Q: What does RPBE at r2SCAN's lattice give for interstitial C in diamond cubic Si (Fd-3m) (charge +1, C2v symmetry)?
A: The C–Si bond distance (shortest at the defect center) in a 64-site supercell is 1.778 angstrom.